With PBE, we obtain for MoCrC₂ (P3̄m1) (remark: doubtful: it includes the strain energy of another functional's geometry) an E_form of 0.05 eV per atom. Calculations on Ti₄PdPt₃Sn₃Si (R3m) with r²SCAN yield an E_form of -0.88 eV per atom. Calculations on KNaAg₄S₃ (Cm) with PET-OMAD-S (machine-learned potential) yield an E_form of -0.45 eV per atom. With PET-OMat-S (machine-learned potential), we obtain for Y₄P₂S₃ (P6̄m2) an E_form of -1.59 eV per atom.